Relaxed structures from a DFT study of these cases:
- C on O's site with added H near the interface of amorphous Al2O3 on bixbyite In2O3(001)
- C on O's site near the interface of amorphous Al2O3 on bixbyite In2O3(001)

They can include metastable forms and reference structures, such as a clean host or a free molecule. Learned potentials proposed many of the starting structures, and made any amorphous part.

A periodic cell (Al44CHIn48O137, charge +7), relaxed in r2SCAN:
231
Lattice="10.1571 0 0 0 10.1571 0 0 0 26.5713" pbc="T T T"
O 1.611 1.108 0.038
O 6.534 4.028 0.123
O 3.922 9.535 0.331
O 1.993 4.596 0.53
In 10.122 5.113 0.616
In 2.755 7.869 0.622
In 0.167 9.774 0.915
In 7.898 2.707 0.964
In 5.201 5.397 1.015
In 7.457 7.786 0.974
In 5.331 0.609 1.216
In 2.738 2.732 1.196
O 9.315 1.215 1.994
O 3.879 6.841 2.123
O 6.245 9.105 2.118
O 0.706 6.266 2.224
O 4.168 4.076 2.32
O 8.768 4.164 2.337
O 1.673 9.012 2.28
O 6.691 6.311 2.382
O 8.963 8.665 2.353
O 6.574 1.766 2.602
In 2.449 5.339 2.738
O 3.79 1.294 2.78
O 1.607 3.34 3.137
In 7.817 0.098 3.204
In 9.742 2.693 3.458
In 5.504 7.684 3.512
In 0.286 7.779 3.495
In 5.11 2.798 3.677
H 1.672 1.973 3.82
In 7.85 5.295 3.84
In 2.726 9.971 3.781
O 1.47 1.459 4.669
O 8.78 1.228 4.778
O 6.704 3.736 4.758
O 9.127 6.752 4.801
O 4.071 8.604 4.778
O 6.885 9.118 4.775
O 1.96 5.752 4.883
O 6.33 6.462 5.132
O 1.282 8.883 5.106
O 9.465 3.902 5.252
In 2.081 3.527 5.368
O 4.095 3.578 5.359
O 3.694 0.93 5.928
In 2.709 7.441 5.994
In 0.056 0.303 6.054
In 5.495 9.871 6.107
In 7.896 2.683 6.216
In 5.414 4.942 6.179
In 7.743 7.695 6.209
In 0.059 5.589 6.266
C 3.017 0.389 6.85
O 6.458 1.307 7.105
O 9.135 9.045 7.142
O 4.092 6.303 7.239
O 1.918 0.878 7.305
O 1.387 4.03 7.259
O 3.473 9.459 7.414
O 9.322 1.659 7.543
O 1.299 6.86 7.518
O 6.68 4.032 7.587
O 8.665 6.278 7.552
O 6.331 8.665 7.61
In 7.825 0.13 8.451
In 2.523 5.442 8.576
In 0.469 2.773 8.818
In 9.943 7.78 8.819
In 5.713 2.599 8.881
In 4.976 7.699 8.904
In 7.763 5.224 9.188
In 2.648 0.139 9.452
O 3.97 1.838 9.746
O 9.076 3.654 9.854
O 6.491 6.784 9.924
O 1.378 8.684 9.873
O 8.774 9.192 9.94
O 6.845 1.216 9.951
O 1.689 4.169 9.974
O 3.666 6.417 9.994
O 1.216 1.412 10.269
O 6.36 4.033 10.329
O 9.232 6.419 10.307
O 4.191 9.161 10.26
In 5.231 0.524 11.442
In 7.83 2.722 11.376
In 2.708 2.762 11.396
In 0.136 4.934 11.411
In 5.312 5.589 11.439
In 2.708 7.821 11.428
In 7.786 7.779 11.41
In 0.118 9.999 11.406
O 4.139 4.07 12.221
O 6.328 9.129 12.248
O 1.254 6.485 12.346
O 9.207 1.392 12.381
O 1.79 9.336 12.546
O 6.428 1.839 12.627
O 3.649 1.353 12.748
O 1.362 3.704 12.74
O 8.758 4.159 12.669
O 6.851 6.358 12.667
O 4.073 6.878 12.721
O 9.151 8.75 12.691
In 7.703 0.145 13.497
In 2.7 5.337 13.504
In 4.944 2.791 13.907
In 9.995 2.798 13.984
In 0.449 7.719 13.962
In 5.489 7.771 14.057
In 2.508 0.185 14.308
In 7.894 5.346 14.257
O 3.833 4.312 14.862
O 6.976 8.989 14.91
O 8.912 7.014 14.952
O 4.131 9.143 14.964
O 5.827 1.283 15.146
O 1.095 1.627 15.13
O 6.734 3.612 15.085
O 1.974 6.554 15.139
O 8.684 1.198 15.186
O 0.956 9.237 15.247
O 6.071 6.146 15.301
O 9.376 4.224 15.392
Al 7.257 2.046 15.804
Al 8.021 8.142 15.985
Al 4.766 0.231 16.059
Al 10.1 0.292 16.112
O 3.358 1.279 16.252
Al 6.088 4.745 16.321
Al 3.226 4.79 16.443
O 1.654 3.981 16.483
Al 1.909 2.166 16.772
Al 0.067 4.793 16.82
Al 1.799 7.179 16.797
O 9.145 9.12 16.949
O 4.722 4.01 17.185
O 0.21 6.506 17.312
O 7.049 7.63 17.347
O 7.537 4.89 17.407
O 5.65 10.016 17.501
O 0.621 1.153 17.563
O 7.345 2.118 17.554
O 3.123 6.175 17.569
O 1.51 8.559 17.897
Al 9.889 8.156 18.328
O 9.823 3.964 18.424
Al 7.494 6.334 18.407
Al 5.896 8.469 18.441
O 2.457 2.841 18.531
Al 8.059 3.486 18.47
Al 6.561 0.879 18.694
Al 4.192 3.189 18.653
O 4.224 8.212 18.921
O 5.953 6.473 19.232
Al 2.616 8.78 19.235
Al 0.765 0.747 19.296
Al 3.896 6.415 19.301
O 5.04 1.808 19.407
O 8.801 6.982 19.436
Al 1.133 3.597 19.507
O 6.873 9.441 19.535
O 9.807 9.52 19.624
O 6.925 3.925 19.726
O 4.224 4.572 19.724
O 2.466 0.293 19.755
O 7.753 1.477 20.014
O 2.232 7.275 20.079
O 0.33 2.194 20.264
Al 5.927 5.262 20.598
Al 8.268 9.881 20.611
O 1.841 4.718 20.701
Al 3.943 1.018 20.769
Al 6.527 2.554 20.91
O 4.389 6.327 21.207
Al 8.507 6.833 21.226
Al 1.529 6.344 21.377
Al 3.644 4.25 21.517
O 3.114 2.437 21.576
O 5.569 1.202 21.726
Al 9.345 2.301 21.659
O 7.252 5.739 21.723
O 7.882 8.433 21.749
O 5.46 3.923 21.799
O 3.721 9.504 21.779
O 9.177 0.557 22.033
O 10.005 6.177 21.978
O 7.812 2.994 22.098
Al 3.968 7.744 22.126
O 0.251 3.365 22.699
O 2.343 7.283 22.723
Al 1.962 2.818 22.977
Al 6.897 4.251 23.027
O 1.506 0.966 23.07
O 2.888 4.458 23.168
Al 6.907 8.374 23.237
Al 2.951 10.144 23.207
Al 0.01 0.058 23.369
Al 5.715 1.211 23.45
Al 9.937 4.973 23.359
O 5.187 7.81 23.457
O 0.13 8.537 23.903
O 6.869 10.049 23.956
O 4.1 0.942 24.145
O 8.387 4.735 24.114
O 6.181 2.726 24.175
O 6.003 5.354 24.167
O 7.887 7.427 24.336
Al 1.722 7.635 24.39
O 0.854 5.781 24.608
O 2.537 9.27 24.662
O 9.512 0.989 24.812
O 1.807 3.041 24.825
Al 4.865 6.544 24.765
Al 2.479 4.792 25.007
Al 7.43 5.855 25.121
Al 7.9 0.356 25.308
O 3.139 6.769 25.294
Al 9.391 7.794 25.279
Al 0.496 2.164 25.554
Al 5.324 3.275 25.578
Al 3.248 0.484 25.703
O 4.159 4.589 25.744
O 5.985 6.845 26.211
O 8.578 9.137 26.245
O 0.831 7.988 26.302
O 8.688 6.395 26.411
O 6.961 1.146 26.513
O 4.258 1.992 26.497
O 9.642 3.207 26.493

A periodic cell (Al44CHIn48O137, charge +7), relaxed in r2SCAN:
231
Lattice="10.1571 0 0 0 10.1571 0 0 0 26.5713" pbc="T T T"
O 1.608 1.088 0.074
O 6.549 4.004 0.16
O 2.038 4.487 0.398
O 3.851 9.527 0.42
In 0.055 5.101 0.519
In 2.703 7.798 0.712
In 7.944 2.713 0.999
In 5.246 5.424 1.006
In 7.497 7.764 0.991
In 0.168 9.76 0.95
In 5.356 0.6 1.18
In 2.743 2.714 1.224
O 9.328 1.189 2.018
O 1.006 6.36 1.962
O 6.275 9.112 2.101
O 4.196 4.092 2.224
O 3.938 6.85 2.196
O 8.897 4.148 2.363
O 6.718 6.314 2.404
O 8.993 8.611 2.39
O 1.632 9.024 2.413
O 6.588 1.769 2.58
O 3.828 1.377 2.754
In 2.55 5.316 2.872
In 7.824 0.086 3.204
O 1.683 3.41 3.22
In 0.341 7.605 3.447
In 9.887 2.619 3.486
In 5.482 7.734 3.508
In 5.148 2.873 3.596
In 2.647 0.034 3.723
In 7.874 5.253 3.817
O 1.236 1.309 4.701
O 1.791 6.127 4.731
O 8.632 1.282 4.787
O 6.653 3.784 4.761
O 9.102 6.732 4.782
O 3.97 8.794 4.756
O 6.828 9.139 4.778
O 3.989 3.871 5.108
O 6.265 6.516 5.129
O 9.4 3.893 5.249
O 1.026 8.769 5.349
In 2.143 3.099 5.358
O 3.593 1.18 5.991
In 2.783 7.479 5.98
H 0.446 8.31 5.986
In 10.073 0.456 6.093
In 5.441 9.931 6.096
In 7.823 2.729 6.211
In 5.378 4.978 6.154
In 0.118 5.53 6.198
In 7.709 7.688 6.189
C 2.973 0.538 6.901
O 6.391 1.341 7.116
O 9.117 9.054 7.118
O 1.468 3.983 7.153
O 4.095 6.353 7.235
O 1.872 0.943 7.415
O 3.503 9.603 7.369
O 8.693 6.272 7.519
O 1.302 6.858 7.479
O 9.227 1.716 7.598
O 6.612 4.064 7.584
O 6.307 8.697 7.596
In 7.767 0.122 8.462
In 2.526 5.452 8.54
In 0.47 2.797 8.805
In 9.932 7.769 8.808
In 5.689 2.621 8.902
In 4.981 7.719 8.915
In 7.763 5.237 9.165
In 2.63 0.154 9.495
O 3.946 1.861 9.76
O 1.376 8.676 9.841
O 9.076 3.675 9.851
O 1.682 4.192 9.934
O 6.495 6.794 9.917
O 8.766 9.194 9.924
O 6.818 1.226 9.96
O 3.665 6.419 9.977
O 1.192 1.439 10.279
O 6.367 4.05 10.328
O 9.223 6.428 10.303
O 4.189 9.175 10.255
In 7.828 2.733 11.375
In 2.702 2.78 11.397
In 0.128 4.946 11.404
In 5.307 5.597 11.436
In 2.696 7.818 11.417
In 7.783 7.783 11.412
In 0.103 10.01 11.401
In 5.223 0.534 11.459
O 4.133 4.084 12.223
O 6.328 9.137 12.246
O 1.246 6.495 12.344
O 9.194 1.398 12.382
O 1.812 9.379 12.49
O 6.426 1.854 12.63
O 1.355 3.721 12.727
O 8.756 4.168 12.667
O 6.843 6.364 12.668
O 4.066 6.885 12.714
O 9.152 8.751 12.686
O 3.648 1.373 12.753
In 7.697 0.149 13.503
In 2.696 5.35 13.516
In 4.942 2.797 13.915
In 9.993 2.803 13.98
In 0.434 7.711 13.97
In 5.484 7.766 14.061
In 2.504 0.194 14.293
In 7.884 5.341 14.258
O 3.824 4.311 14.868
O 6.975 8.983 14.909
O 4.128 9.147 14.948
O 8.9 7.008 14.952
O 5.829 1.278 15.142
O 1.097 1.643 15.126
O 6.732 3.61 15.091
O 1.961 6.582 15.13
O 8.682 1.2 15.185
O 0.928 9.27 15.193
O 6.063 6.138 15.307
O 9.373 4.222 15.389
Al 7.254 2.043 15.807
Al 8.021 8.139 15.988
Al 4.765 0.224 16.055
Al 10.094 0.296 16.105
O 3.359 1.275 16.241
Al 6.099 4.742 16.337
O 1.651 3.975 16.481
Al 3.239 4.748 16.466
Al 1.909 2.159 16.77
Al 0.059 4.776 16.825
Al 1.806 7.14 16.812
O 9.154 9.111 16.943
O 4.738 3.982 17.192
O 0.208 6.487 17.313
O 7.551 4.879 17.416
O 7.06 7.616 17.351
O 5.653 10 17.494
O 0.627 1.14 17.56
O 7.347 2.105 17.554
O 3.13 6.144 17.573
O 1.519 8.537 17.886
Al 9.895 8.146 18.326
O 9.828 3.945 18.427
Al 7.509 6.324 18.418
Al 5.899 8.453 18.439
O 2.466 2.836 18.523
Al 8.064 3.465 18.48
Al 6.564 0.864 18.693
Al 4.203 3.17 18.667
O 4.226 8.19 18.908
O 5.962 6.457 19.232
Al 2.622 8.761 19.234
Al 0.773 0.732 19.296
Al 3.905 6.399 19.313
O 5.044 1.781 19.405
O 8.816 6.975 19.442
Al 1.143 3.586 19.511
O 6.876 9.427 19.531
O 9.812 9.508 19.619
O 6.923 3.905 19.726
O 4.235 4.557 19.73
O 2.474 0.274 19.751
O 7.758 1.463 20.009
O 2.239 7.26 20.085
O 0.34 2.179 20.262
Al 5.94 5.249 20.605
Al 8.271 9.864 20.612
O 1.853 4.706 20.699
Al 3.957 0.991 20.771
Al 6.538 2.539 20.919
O 4.404 6.319 21.209
Al 8.528 6.823 21.238
Al 1.552 6.328 21.393
Al 3.658 4.229 21.525
O 3.132 2.42 21.561
O 5.58 1.19 21.732
Al 9.358 2.282 21.662
O 7.279 5.716 21.711
O 5.474 3.911 21.805
O 7.879 8.419 21.752
O 3.743 9.482 21.78
O 9.183 0.537 22.028
O 10.027 6.166 21.991
O 7.826 2.976 22.1
Al 3.99 7.724 22.15
O 0.265 3.347 22.69
O 2.368 7.257 22.748
O 1.523 0.927 23.015
Al 1.971 2.781 22.956
Al 6.923 4.239 23.032
O 2.886 4.433 23.165
Al 6.905 8.366 23.248
Al 2.975 10.13 23.21
Al 0.033 0.03 23.352
Al 9.969 4.954 23.366
Al 5.727 1.206 23.459
O 5.192 7.785 23.484
O 0.156 8.511 23.893
O 6.88 10.044 23.962
O 8.418 4.727 24.115
O 6.057 5.371 24.143
O 4.121 0.916 24.162
O 6.197 2.723 24.178
O 7.917 7.442 24.335
Al 1.757 7.633 24.42
O 0.879 5.731 24.645
O 2.545 9.273 24.664
O 9.54 0.961 24.796
O 1.838 2.954 24.789
Al 4.858 6.477 24.792
Al 2.494 4.712 25.029
Al 7.468 5.872 25.102
Al 7.92 0.36 25.306
Al 9.406 7.822 25.286
O 3.147 6.788 25.356
Al 0.517 2.128 25.557
Al 5.356 3.254 25.599
Al 3.243 0.455 25.725
O 4.229 4.624 25.669
O 6.025 6.837 26.208
O 0.833 8.042 26.299
O 8.579 9.144 26.263
O 8.728 6.394 26.407
O 6.988 1.17 26.505
O 4.265 1.984 26.492
O 9.657 3.184 26.475

A periodic cell (Al44CHIn48O137, charge +7), relaxed in r2SCAN:
231
Lattice="10.1571 0 0 0 10.1571 0 0 0 26.5713" pbc="T T T"
O 1.602 1.092 0.033
O 6.542 3.972 0.135
O 3.899 9.506 0.328
O 1.989 4.577 0.498
In 2.731 7.842 0.628
In 10.112 5.06 0.655
In 0.139 9.753 0.878
In 7.905 2.668 1.011
In 5.206 5.35 0.99
In 7.472 7.747 0.955
In 5.307 0.569 1.216
In 2.732 2.722 1.224
O 9.319 1.162 2.027
O 3.89 6.787 2.065
O 6.24 9.057 2.09
O 0.742 6.305 2.175
O 4.189 4.07 2.335
O 1.605 9.033 2.261
O 8.842 4.072 2.384
O 6.735 6.236 2.357
O 8.922 8.631 2.362
O 6.537 1.726 2.606
In 2.446 5.326 2.737
O 3.761 1.287 2.765
O 1.654 3.377 3.122
In 7.786 0.073 3.191
In 5.51 7.592 3.423
In 9.876 2.57 3.51
In 0.261 7.762 3.49
In 2.403 0.071 3.725
In 5.089 2.772 3.68
In 7.883 5.226 3.838
O 3.793 8.389 4.417
O 6.734 9.09 4.747
O 8.611 1.196 4.836
O 1.219 1.487 4.823
O 6.665 3.736 4.771
O 9.1 6.741 4.809
O 1.927 5.699 4.884
H 4.187 9.052 4.992
O 6.286 6.459 5.118
O 1.22 8.876 5.106
O 9.416 3.917 5.233
In 2.068 3.398 5.306
O 4.092 3.429 5.439
O 3.768 0.605 5.766
In 2.607 7.381 5.982
In 10.154 0.316 6.07
In 7.924 2.774 6.242
In 5.363 4.918 6.153
In 7.705 7.668 6.213
In 5.8 10.128 6.197
In 0.055 5.554 6.267
C 3.125 0.134 6.794
O 1.401 4.005 7.232
O 4.064 6.286 7.204
O 9.083 9.068 7.161
O 6.528 1.488 7.257
O 3.501 9.145 7.256
O 2.189 0.783 7.352
O 1.259 6.831 7.541
O 9.352 1.684 7.586
O 6.657 4.124 7.616
O 8.664 6.296 7.553
O 6.37 8.751 7.638
In 7.903 0.215 8.552
In 2.54 5.435 8.556
In 0.475 2.84 8.836
In 9.947 7.805 8.822
In 4.954 7.748 8.859
In 5.716 2.71 8.964
In 7.755 5.29 9.204
In 2.647 0.214 9.467
O 3.987 1.904 9.8
O 1.391 8.734 9.844
O 9.072 3.709 9.866
O 6.476 6.859 9.916
O 6.858 1.289 10
O 1.694 4.221 9.989
O 3.664 6.465 9.968
O 8.813 9.227 9.985
O 4.202 9.231 10.214
O 1.212 1.471 10.282
O 9.223 6.471 10.322
O 6.383 4.113 10.386
In 2.709 2.818 11.424
In 7.843 2.778 11.413
In 0.139 4.988 11.42
In 5.298 5.665 11.442
In 7.782 7.826 11.426
In 2.702 7.863 11.4
In 0.133 10.046 11.435
In 5.228 0.574 11.457
O 4.141 4.132 12.233
O 1.256 6.54 12.345
O 6.326 9.178 12.255
O 9.217 1.439 12.402
O 1.829 9.403 12.512
O 6.433 1.885 12.649
O 8.77 4.215 12.687
O 6.843 6.409 12.68
O 4.063 6.94 12.716
O 9.154 8.792 12.71
O 3.654 1.407 12.769
O 1.363 3.761 12.755
In 7.702 0.184 13.511
In 2.706 5.393 13.518
In 4.948 2.834 13.92
In 10.005 2.842 14
In 0.437 7.742 13.976
In 5.486 7.804 14.068
In 2.51 0.223 14.309
In 7.884 5.378 14.27
O 3.828 4.347 14.873
O 6.975 9.019 14.917
O 8.904 7.038 14.964
O 4.128 9.174 14.967
O 1.1 1.668 15.139
O 6.734 3.641 15.095
O 1.96 6.607 15.134
O 8.683 1.229 15.196
O 5.825 1.313 15.156
O 0.932 9.295 15.207
O 6.059 6.168 15.31
O 9.368 4.251 15.407
Al 7.256 2.074 15.813
Al 8.018 8.17 15.993
Al 4.766 0.256 16.065
Al 10.093 0.321 16.112
O 3.359 1.302 16.259
Al 6.091 4.769 16.337
O 1.651 4 16.493
Al 3.237 4.776 16.468
Al 1.907 2.182 16.782
Al 0.062 4.804 16.837
Al 1.809 7.171 16.812
O 9.151 9.137 16.951
O 4.734 4.005 17.194
O 0.215 6.514 17.323
O 7.543 4.903 17.417
O 7.05 7.642 17.35
O 5.652 10.026 17.502
O 0.621 1.166 17.567
O 7.348 2.129 17.561
O 3.134 6.174 17.57
O 1.518 8.569 17.884
Al 9.895 8.164 18.326
O 9.824 3.971 18.436
Al 7.496 6.348 18.413
Al 5.894 8.479 18.441
O 2.462 2.851 18.532
Al 8.061 3.494 18.48
Al 6.568 0.883 18.697
Al 4.2 3.187 18.665
O 4.226 8.215 18.919
O 5.952 6.469 19.228
Al 2.618 8.781 19.233
Al 0.768 0.747 19.298
Al 3.904 6.418 19.309
O 5.045 1.804 19.412
O 8.804 6.991 19.436
Al 1.137 3.598 19.516
O 6.875 9.442 19.534
O 9.812 9.52 19.624
O 6.92 3.92 19.729
O 4.227 4.572 19.731
O 2.469 0.293 19.753
O 7.757 1.475 20.015
O 2.229 7.27 20.065
O 0.333 2.191 20.263
Al 5.928 5.259 20.602
Al 8.271 9.876 20.613
O 1.849 4.716 20.704
Al 3.946 1.01 20.773
Al 6.526 2.547 20.913
O 4.398 6.334 21.203
Al 8.511 6.83 21.226
Al 1.533 6.343 21.371
Al 3.645 4.239 21.525
O 3.115 2.429 21.574
O 5.571 1.193 21.727
Al 9.347 2.294 21.659
O 7.257 5.734 21.718
O 7.882 8.428 21.748
O 5.462 3.916 21.802
O 3.724 9.499 21.778
O 9.178 0.55 22.032
O 10.008 6.171 21.967
O 7.813 2.984 22.096
Al 3.977 7.742 22.133
O 0.254 3.361 22.686
O 2.35 7.276 22.713
Al 1.961 2.81 22.979
Al 6.901 4.235 23.029
O 1.503 0.957 23.065
O 2.892 4.446 23.173
Al 6.912 8.357 23.239
Al 2.947 10.137 23.205
Al 9.943 4.967 23.349
Al 0.01 0.044 23.367
Al 5.713 1.191 23.452
O 5.193 7.796 23.462
O 0.133 8.521 23.886
O 6.867 10.03 23.959
O 4.096 0.932 24.148
O 8.394 4.716 24.105
O 6.188 2.7 24.18
O 6.01 5.337 24.161
O 7.898 7.402 24.326
Al 1.729 7.617 24.381
O 0.855 5.786 24.587
O 2.537 9.254 24.651
O 9.511 0.967 24.813
O 1.794 3.03 24.818
Al 4.869 6.521 24.762
Al 2.476 4.777 25.023
Al 7.44 5.833 25.112
Al 7.897 0.338 25.311
O 3.144 6.743 25.289
Al 9.408 7.756 25.261
Al 0.492 2.148 25.554
Al 5.327 3.229 25.589
Al 3.233 0.467 25.705
O 4.17 4.556 25.737
O 6.001 6.811 26.202
O 8.58 9.103 26.227
O 0.835 7.978 26.279
O 8.705 6.358 26.403
O 6.969 1.108 26.54
O 4.248 1.966 26.507
O 9.627 3.17 26.5

A periodic cell (Al44CHIn48O137, charge +6, net moment 1 μB), relaxed in r2SCAN:
231
Lattice="10.1571 0 0 0 10.1571 0 0 0 26.5713" pbc="T T T"
O 1.615 1.12 0.031
O 6.54 4.012 0.145
O 3.916 9.549 0.312
O 2.012 4.585 0.464
In 10.136 5.089 0.663
In 2.743 7.887 0.654
In 0.174 9.769 0.902
In 7.926 2.694 0.971
In 5.241 5.412 1.03
In 7.485 7.768 0.98
In 5.338 0.598 1.185
In 2.728 2.732 1.249
O 9.315 1.182 1.96
O 0.797 6.363 2.139
O 3.912 6.857 2.108
O 6.254 9.098 2.088
O 4.201 4.117 2.347
O 8.97 8.649 2.343
O 1.677 9.079 2.288
O 8.85 4.105 2.362
O 6.726 6.302 2.398
O 6.603 1.754 2.546
O 3.813 1.328 2.784
In 2.477 5.379 2.751
O 1.641 3.428 3.074
In 7.811 0.077 3.19
In 9.875 2.558 3.461
In 5.495 7.702 3.51
In 0.304 7.797 3.491
In 5.164 2.794 3.595
In 7.896 5.247 3.842
In 2.592 10.149 3.831
O 1.25 1.47 4.746
O 4.048 8.685 4.743
O 8.672 1.224 4.77
O 6.614 3.755 4.769
O 9.158 6.737 4.789
O 6.882 9.095 4.755
O 2.023 5.702 4.883
O 6.345 6.465 5.119
O 1.266 8.867 5.111
In 1.919 3.433 5.25
O 9.425 3.909 5.217
O 4.047 3.452 5.51
In 0.02 0.331 6.05
O 3.628 0.956 5.975
H 4.167 2.64 6.041
In 2.708 7.454 5.954
In 5.467 9.847 6.073
In 7.871 2.672 6.194
In 5.455 4.998 6.232
In 7.763 7.702 6.184
In 0.065 5.571 6.273
C 2.996 0.382 6.925
O 6.369 1.327 7.079
O 9.13 9.056 7.142
O 1.388 3.994 7.22
O 4.099 6.323 7.222
O 1.927 0.861 7.439
O 3.486 9.445 7.42
O 8.667 6.288 7.55
O 1.307 6.848 7.513
O 9.271 1.663 7.561
O 6.713 4.029 7.591
O 6.333 8.673 7.599
In 7.795 0.126 8.436
In 2.539 5.41 8.537
In 0.462 2.769 8.802
In 9.944 7.781 8.803
In 5.697 2.613 8.891
In 4.968 7.703 8.89
In 7.772 5.23 9.186
In 2.633 0.137 9.501
O 3.98 1.817 9.809
O 6.841 1.225 9.945
O 9.087 3.661 9.869
O 6.484 6.787 9.919
O 1.359 8.681 9.893
O 8.76 9.193 9.934
O 1.693 4.162 9.963
O 3.66 6.408 9.981
O 1.196 1.421 10.295
O 6.367 4.04 10.335
O 9.231 6.427 10.311
O 4.184 9.148 10.273
In 5.225 0.532 11.433
In 7.831 2.722 11.371
In 2.699 2.766 11.399
In 0.137 4.929 11.396
In 5.304 5.595 11.424
In 2.698 7.804 11.416
In 7.78 7.785 11.396
In 0.102 9.994 11.4
O 4.138 4.072 12.223
O 6.321 9.136 12.249
O 9.2 1.391 12.391
O 1.248 6.478 12.351
O 6.426 1.842 12.627
O 1.778 9.319 12.554
O 1.36 3.707 12.747
O 8.759 4.16 12.672
O 6.844 6.367 12.665
O 4.067 6.878 12.721
O 9.14 8.751 12.695
O 3.641 1.355 12.767
In 7.696 0.148 13.493
In 2.701 5.335 13.5
In 4.942 2.794 13.901
In 9.992 2.8 13.982
In 0.453 7.726 13.952
In 5.492 7.773 14.044
In 7.895 5.352 14.248
In 2.51 0.18 14.302
O 3.836 4.317 14.864
O 6.976 8.992 14.91
O 8.918 7.016 14.952
O 4.133 9.141 14.968
O 5.825 1.288 15.149
O 1.093 1.623 15.131
O 6.735 3.615 15.084
O 1.979 6.546 15.145
O 8.684 1.197 15.19
O 6.075 6.153 15.301
O 0.967 9.227 15.261
O 9.374 4.225 15.394
Al 7.258 2.05 15.801
Al 8.023 8.144 15.982
Al 4.766 0.231 16.058
Al 10.104 0.293 16.11
O 3.359 1.277 16.259
Al 6.088 4.75 16.317
Al 3.223 4.805 16.437
O 1.656 3.983 16.483
Al 1.911 2.168 16.771
Al 0.07 4.799 16.816
Al 1.798 7.192 16.793
O 9.146 9.123 16.948
O 4.72 4.022 17.186
O 0.211 6.512 17.311
O 7.054 7.635 17.347
O 7.537 4.894 17.405
O 5.652 10.016 17.5
O 0.622 1.156 17.564
O 7.345 2.122 17.551
O 3.119 6.184 17.572
O 1.51 8.565 17.903
Al 9.889 8.161 18.328
O 9.825 3.97 18.422
Al 7.498 6.338 18.406
Al 5.898 8.469 18.442
O 2.458 2.846 18.531
Al 8.061 3.49 18.466
Al 6.561 0.882 18.692
Al 4.192 3.197 18.652
O 4.224 8.217 18.918
O 5.957 6.481 19.229
Al 2.618 8.783 19.241
Al 0.766 0.75 19.297
Al 3.891 6.422 19.305
O 5.04 1.811 19.401
O 8.805 6.989 19.433
Al 1.136 3.604 19.507
O 6.872 9.444 19.535
O 9.805 9.525 19.624
O 6.926 3.928 19.72
O 4.228 4.58 19.724
O 2.467 0.296 19.76
O 7.75 1.479 20.008
O 2.233 7.276 20.078
O 0.331 2.199 20.259
Al 5.933 5.27 20.597
Al 8.266 9.885 20.615
O 1.847 4.726 20.695
Al 3.951 1.023 20.769
Al 6.533 2.56 20.909
O 4.397 6.339 21.205
Al 8.516 6.841 21.226
Al 1.542 6.349 21.386
Al 3.653 4.256 21.521
O 3.124 2.446 21.567
O 5.575 1.212 21.725
Al 9.357 2.306 21.664
O 7.266 5.739 21.709
O 7.878 8.436 21.749
O 5.47 3.929 21.794
O 3.739 9.507 21.78
O 9.181 0.561 22.029
O 10.014 6.185 21.971
O 7.82 2.994 22.093
Al 3.985 7.746 22.148
O 0.261 3.378 22.685
O 2.355 7.293 22.726
O 1.511 0.973 23.038
Al 1.971 2.829 22.971
Al 6.913 4.251 23.028
Al 2.958 0.001 23.2
O 2.892 4.47 23.164
Al 6.907 8.366 23.246
Al 0.023 0.059 23.362
Al 9.954 4.984 23.358
Al 5.722 1.218 23.453
O 5.193 7.793 23.477
O 0.138 8.538 23.886
O 6.874 10.049 23.946
O 4.103 0.959 24.142
O 8.405 4.733 24.105
O 6.038 5.364 24.147
O 6.182 2.738 24.171
O 7.912 7.426 24.325
Al 1.738 7.649 24.399
O 0.867 5.797 24.593
O 2.533 9.295 24.649
O 9.524 0.989 24.8
O 1.814 3.036 24.804
Al 4.857 6.489 24.791
Al 2.47 4.794 25.044
Al 7.453 5.862 25.113
Al 7.911 0.351 25.299
O 3.14 6.794 25.314
Al 9.411 7.792 25.274
Al 0.506 2.167 25.55
Al 5.334 3.279 25.588
Al 3.236 0.508 25.7
O 4.202 4.641 25.701
O 6.019 6.83 26.204
O 8.582 9.132 26.232
O 0.844 8.017 26.278
O 8.719 6.384 26.406
O 6.96 1.16 26.479
O 4.248 2.023 26.504
O 9.644 3.213 26.469
